a-TiO2 with a surface OH coverage of 4.1 per nm², tetrakis(dimethylamido)titanium adsorbed on a full inhibitor layer of bis(dimethylamino)dimethylsilane (bound by SiMe2(NMe2)2 + H* → SiC4H12N* + C2H7N; 2.0 per nm²), supercell area of 1.46 nm² / rev-vdW-DF2//r²SCAN+rVV10 (remark: not checked against measurements; one patch of a glass that a learned potential made) / molecular adsorption energy (negative if bound): -0.77 eV
amorphous phase of In-Ga-Zn-O with 2:1:1 cation stoichiometry, O atom (bonded to 2 In and 2 Zn at 1.93 to 2.33 Å), defect-free, melt-quenched sample 1 / LAK on r²SCAN geometries (remark: such values missed their lab check; a learned potential made the glass; the sign means little, as η is near 1) / ¹⁷O quadrupolar coupling constant C_Q: 1.93 MHz
porous organosilicate glass (SiCOH) with two methyl groups to three Si (modelled as Si27C18O45H54), reaction Si-O + H2 → Si-H + H-O of one molecule with one Si-O bond, at one 1.64 Å bond picked for a low transition state and for a low product, with the attacked Si bonded to 3 O and 1 C, and the leaving O to 2 Si at an angle of 128° to the bond / rev-vdW-DF2 on r²SCAN+rVV10 geometries (remark: the same calculation in r2SCAN+rVV10 missed its lab check on reaction energies; the glass is a bond-switching model) / energy of the product minus that of the free molecule plus the empty glass: 0.90 eV
SiF4/C54-TiSi2(001) adsorption system with a bare substrate, intact molecule, surface coverage 0.64 nm^-2 / optB88-vdW (remark: not checked against measurements; the thin slab distorts; the surface is metastable, as it has a lower form; a bond of the surface opens) / energy of adsorption, negative when adsorption is favorable: -1.53 eV
the gas-phase reaction Ga(NH2)(NMe2)2 → Ga(NH2)(NMe2) + NMe2 / CCSD(T)//PBE0-D3(BJ) (remark: not checked against measurements) / bond dissociation enthalpy (BDE) at 298 K: 320.5 kJ/mol
germanium, S–O complex (S_Ge–O_i), at the measured lattice, charge 0, C1 symmetry, local vibrational mode: the 2nd highest of 4 / RPBE / harmonic mode frequency ω (64-site supercell, Brillouin zone sampled at one point): 439 cm^-1
tetragonal lead titanate, substitutional As on the Pb site (As_Pb) / r²SCAN / closest arsenic–oxygen distance, charge state +1: 1.94 Å / displacement of As from the lattice site in charge state +1: 0.65 Å / closest arsenic–oxygen distance, charge state 0: 1.94 Å / displacement of As from the lattice site in charge state 0: 0.65 Å
a-SiO2 surface with OH coverage of 4.1 nm⁻², etch step (*O)Si(OH)3 + HCOOH(g) → *OH + Si(OCHO)(OH)3(g) (HCOOH breaking the last Si-O back bond; once the site has reacted with 2 H2O), scission of the 1.63 Å bond at the Si with starting Si-O bonds of 1.61, 1.61, 1.63 and 1.65 Å, in-plane cell area 1.45 nm² / rev-vdW-DF2//r²SCAN+rVV10 (remark: r2SCAN+rVV10 missed its lab check on barriers; a higher saddle may lie on the way; one patch of a glass that a learned potential made; one site of one small amorphous model; the surface is metastable, as it has a lower form) / intrinsic activation barrier (referenced to the adsorbed reactants): 1.73 eV / transition state energy ETS referenced to the free reactants: 0.84 eV / E(TS) − E(adsorbed products): 1.24 eV / overall reaction barrier, taken as the greatest climb from any state to a later one on the energy profile including desorption: 1.73 eV
bare Cu(111), ordered monolayer of the amine C18H39N (R-NH2 → RNH2*, R = octadecyl), 3.64 molecules per nm², 1 per cell / optB88-vdW on rev-vdW-DF2 geometries (remark: not checked against measurements; noisy by about 0.05 eV) / work function of the unfunctionalized surface: 5.08 eV
the reaction Al(CH3CH(CH3)O)Cl* → Al(CH3CH(CH3)O)* + Cl* on Al-terminated Al3Ti(110) / RPBE//rev-vdW-DF2 (remark: this method puts whole depositions too far uphill) / reaction energy at infinite separation of the adsorbed species: 0.74 eV
amorphous In-Ga-Zn oxide (In:Ga:Zn = 1:3:6), O atom (bonded to 2 In and 2 Zn; 4.00 Å from the defect) at an O vacancy (charge +2; the missing O was bonded to 1 Ga and 3 Zn; nearest metals Zn at 2.2 Å, Ga at 2.5 Å, Zn at 2.6 Å, Zn at 2.7 Å and Zn at 3.4 Å) / r²SCAN (remark: such values missed their lab check; a learned potential made the glass) / ¹⁷O quadrupolar coupling constant C_Q: -2.27 MHz / EFG tensor asymmetry: 0.78
near-interfacial oxygen vacancy in the SiO2/Si(001) system, 0.0 Å into the Si from interface 1, total charge 0, reaction: Si-Si + H2 → Si-H + H-Si / HSE06 + transition-state theory with a kT/h prefactor (remark: one path at one site in one model; the reactants have a lower arrangement; not checked against measurements) / lg(kf/s⁻¹), ZPE-corrected, at 125 °C: -5.1 / lg(kf/s⁻¹), ZPE-corrected, at 400 °C: 2.5
magnesium at the coincidence-lattice interface of rhodium (111) with the aluminum-terminated (0001) face of α-phase Al2O3, A = 0.75 nm² per solute, coincidence lattice of 3:1 surface meshes, azimuthal rotation 30°, Al2O3 strained by -2.2% and -2.2% / RPBE (remark: the same calculation in r2SCAN missed its lab check; an idealized interface, with no sites tried inside the Al2O3; the cell's two interfaces act on each other across the thin layer; a lower structure may exist; a lower, rearranged form isn't counted) / effect of solute on work of separation, per solute atom, Rice-Wang (positive = cohesion-enhancing, negative = embrittling), Rh-side fracture surface carrying the solute: -0.07 eV
low-density amorphous InGaZnO4 (5.53 g/cm³), Ga atom (bonded to 4 O; 3.69 Å from the defect) at interstitial H (charge -1; as H on metal; nearest metals In at 1.7 Å, Ga at 2.9 Å, In at 2.9 Å, Ga at 3.4 Å and Ga at 3.5 Å) / HSE06 on r²SCAN geometries (remark: such values missed their lab check; a learned potential made the glass; usually not the lowest form at this charge; includes a lasting rearrangement of the glass; the sign means little, as η is near 1) / NQCC C_Q for Ga-71: 18.8 MHz
rutile-type TiO2 with 2 La on the Ti sublattice and 2 F on the O sublattice per 8-formula-unit cell, space group P1, fully optimized lattice, most stable atomic arrangement found / DD-PBE0 on r²SCAN+rVV10 geometries (remark: not checked against measurements; the rutile cell is partly reconstructed) / computed Eg: 4.56 eV
amorphous phase of In-Ga-Zn-O with 3:1:2 cation stoichiometry, Ga atom (bonded to 4 O; to 5 O without the defect; 3.35 Å from the defect) at interstitial H (charge -1; as H on metal; nearest metals Zn at 1.7 Å, Zn at 1.7 Å, In at 3.0 Å, In at 3.2 Å and Ga at 3.3 Å) / LAK on r²SCAN geometries (remark: such values missed their lab check; a learned potential made the glass; the structure isn't a minimum in HSE06; usually not the lowest form at this charge; includes a lasting rearrangement of the glass) / NQCC C_Q for Ga-71: -13.2 MHz